1. Mn2FeAl2B2 (Cmmm, no. 65): SevenNet-0 (machine-learned potential) (remark: doubtful: it relaxed to a cell whose proportions differ from the given one's by over 8%) ΔEf -0.50 eV per atom